First-principles data

| Formula | Theory | Remark | Log10 of the rate per molecule in s⁻¹ under 100 Pa of the co-reactant (200 °C) | Log10 of the rate per molecule in s⁻¹ under 100 Pa of the co-reactant (300 °C) | Log10 of the rate per molecule in s⁻¹ under 100 Pa of the co-reactant (400 °C) |
|---|---|---|---|---|---|
| gas-phase reaction WCp2H2 + NH3 → WCpH2(NH2) + CpH | transition-state theory on ωB97M(2)//PBE0-D3(BJ) | not checked against measurements; the saddle lies below the separated products; the barrier from the reactants' complex may be much higher | -19.8 | -15.9 | -13.2 |